DFT results

HSE06 hybrid DFT gives Co₂Sc₃Zn (space group P4/mmm) (ISPIN = 1) a theoretical band-gap energy of 0.00 eV.

DFT (PBEsol) predicts that RuAsSe (space group P21) has a theoretical band-gap energy of 0.80 eV.